RPBE ΔSCF on r2SCAN+rVV10 geometries predicts that a surface Ru atom (bonded to 2 H and 9 Ru; level with the adsorbate-free surface's top heavy atom; one of 2 alike) beside reacted 3-hexyne (turned into C6H11 (with H from the slab, on H and Ru)) on H-covered Ru(0001) (θ = 1 ML, fcc sites) (adsorbed at a surface density of 0.99 × 10¹⁴ per cm²) (remark: its lab check passed, but had no case like this; other products may be lower) has a Ru 3d5/2 core-level binding energy (CLBE, Fermi-level reference, aligned to one measured peak) of 279.72 eV and a ruthenium 3d5/2 core-electron binding energy shift (ΔCEBE) from the same level in the substrate of -0.28 eV.